DFT results

Ni3SbI3 [Pm], on the lattice of Zn3SbI3 | PBEsol | magnetization M: 0.2 μ_B/atom
GeCu3O4 [Pc] | HSE06 | magnetization M: 0.1 μ_B/atom
Ca4FeNi2C5 [C2/m], +3% biaxial strain in the (001) plane | r2SCAN (remark: not the ground state) | magnetization M: 0.2 μ_B/atom
HfMn2Ni9 [P4/mmm] | PBEsol | magnetization M: 0.7 μ_B/atom
Co5AlCu [I4mm] | r2SCAN | magnetization M: 1.2 μ_B/atom
Nb4V4Ru4Al3Ga [P-43m], on the lattice of Nb4Mn4Ru4Al3Ga | revTPSS | magnetization M: 0.7 μ_B/atom
SrAg2IrF8 [P2/m] | LDA (remark: doubtful: the smearing may have much effect on the result) | magnetization M: 0.0 μ_B/atom
V2Fe3Pt3 [Pmmm] | r2SCAN (remark: doubtful) | magnetization M: 0.5 μ_B/atom